DFT results

1. C$_{16}$H$_{19}$NO$_{4}$ [P2$_{1}$, No. 4]: r²SCAN+rVV10 calculated minimum direct band gap 3.00 eV
2. In$_{2}$Ba$_{2}$Ge [C2/m, No. 12]: r²SCAN optical absorption per unit volume of a small spherical particle in water between 400 and 700 nm 18 μm²/μm³, optical absorption per unit volume of a small spherical particle in water between 700 and 1350 nm 6.4 μm²/μm³
3. SrY2MnN4 [Cmcm]: r²SCAN intraband plasma frequency 1.83 eV, Fermi velocity v$_{F}$ (rms) 4.16 ×10⁵ m/s, product of electrical resistivity ρ and carrier mean free path λ 63.3 ×10⁻¹⁶ Ω m², min. plasma freq. 0.56 eV, maximum Drude plasma frequency 3.07 eV, resistivity–mean free path product along the best axis 23.2 ×10⁻¹⁶ Ω m²
4. Mn$_{2}$RbCs$_{3}$I$_{8}$ [P-3m1, No. 164]: r²SCAN+U+rVV10 I 5p orbital occupancy per atom 5.7, normalized first moment of the occupied I 5p projected density of states about the VBM -1.15 eV